Simulation summary

When P replacing S in tetragonal K2S4Zn3 (P-4m2) is calculated with the study of a defect (r²SCAN, against HSE06's band edges, with one trapped carrier's self-interaction removed), the ΔHf of the defect at EF = E_VBM + Eg/2 in its most favorable growth limit is 0.58 eV.

When interstitial H in PbSnS3 (Pnma) is calculated with the study of a defect (r²SCAN+rVV10, against HSE06's band edges, with one trapped carrier's self-interaction removed), the ΔHf of the defect at EF = E_VBM + Eg/2 in its most favorable growth limit is 0.82 eV.

We ran the study of a defect (r²SCAN+rVV10, against HSE06's band edges) on a H interstitial defect in trigonal I6PbTh (P-31c) and found that its ΔHf of the defect at EF = E_VBM + Eg/2 in its most favorable growth limit is 1.82 eV.

When a H self-interstitial in tetragonal Cs2H4Pd (P42/mnm) is calculated with the study of a defect (r²SCAN+rVV10, against HSE06's band edges), the ΔHf of the defect at EF = E_VBM + Eg/2 in its most favorable growth limit is 1.11 eV.

We ran the study of a defect (r²SCAN, against HSE06's band edges, with one trapped carrier's self-interaction removed) on Sc replacing Hf in orthorhombic Hf2N2O (Iba2) and found that its ΔHf of the defect at EF = E_VBM + Eg/2 in its most favorable growth limit is 1.22 eV, its acceptor-related emission peak energy is 2.63 eV and its classical carrier capture barrier ΔEb is 3.83 eV.

We ran the study of a defect (r²SCAN, against HSE06's band edges) on a H interstitial defect in monoclinic CuLaS2 (P21/c) and found that its ΔHf of the defect at EF = E_VBM + Eg/2 in its most favorable growth limit is 1.65 eV.

When Zr replacing Ta in tetragonal O4RhTa (I41md) is calculated with the study of a defect (r²SCAN, against HSE06's band edges), the ΔHf of the defect at EF = E_VBM + Eg/2 in its most favorable growth limit is 0.23 eV.

When a H interstitial defect in monoclinic AsBaS3 (P21/c) is calculated with the study of a defect (r²SCAN+rVV10, against HSE06's band edges), the ΔHf of the defect at EF = E_VBM + Eg/2 in its most favorable growth limit is 1.10 eV.

We ran the study of a defect (r²SCAN+rVV10, against HSE06's band edges) on interstitial H in CsK3S4 (P-3m1) and found that its ΔHf of the defect at EF = E_VBM + Eg/2 in its most favorable growth limit is 0.62 eV.

We ran the study of a defect (r²SCAN+rVV10, against HSE06's band edges) on a H interstitial defect in tetragonal LiLuTe2 (I41/amd) and found that its ΔHf of the defect at EF = E_VBM + Eg/2 in its most favorable growth limit is 1.86 eV and its formation energy of H_i⁺ at the VBM relative to H2 gas is 1.12 eV.

We ran the study of a defect (r²SCAN, against HSE06's band edges) on interstitial H in Cs2Sn2O3 (I213) and found that its ΔHf of the defect at EF = E_VBM + Eg/2 in its most favorable growth limit is 1.55 eV.

We ran the study of a defect (r²SCAN, against HSE06's band edges) on a H interstitial defect in orthorhombic Ca5FSb3 (Pnma) and found that its ΔHf of the defect at EF = E_VBM + Eg/2 in its most favorable growth limit is 1.23 eV and its defect formation energy of interstitial hydrogen in the +1 charge state for EF at the top of the valence band is 0.74 eV.

We ran the study of a defect (r²SCAN, against HSE06's band edges) on a H interstitial defect in monoclinic CuLaSe2 (P21/c) and found that its ΔHf of the defect at EF = E_VBM + Eg/2 in its most favorable growth limit is 1.54 eV.

When a H interstitial defect in orthorhombic rubidium tin bromide (Cmc21) is calculated with the study of a defect (r²SCAN+rVV10, against HSE06's band edges), the ΔHf of the defect at EF = E_VBM + Eg/2 in its most favorable growth limit is 1.66 eV and the defect formation energy of interstitial hydrogen in the +1 charge state for EF at the top of the valence band is 0.95 eV.

We ran the study of a defect (r²SCAN, against HSE06's band edges) on a H interstitial defect in hexagonal NaO2Ta (P63/mmc) and found that its ΔHf of the defect at EF = E_VBM + Eg/2 in its most favorable growth limit is 2.60 eV.

We ran the study of a defect (r²SCAN, against HSE06's band edges) on a H interstitial defect in monoclinic GeO4Rb4 (C2/c) and found that its ΔHf of the defect at EF = E_VBM + Eg/2 in its most favorable growth limit is 0.76 eV.

We ran the study of a defect (r²SCAN+rVV10, against HSE06's band edges) on a H interstitial defect in triclinic Se3SiTl2 (P-1) and found that its ΔHf of the defect at EF = E_VBM + Eg/2 in its most favorable growth limit is 1.20 eV.